DFT results

Formula & Symmetry & Method & Alloy formation enthalpy from the P-6m2 parent compounds TaPbSe2 and TaPbS2 [meV per atom] \\
\hline
PbSSeTa & P31m, #157 & LDA & -1.294 \\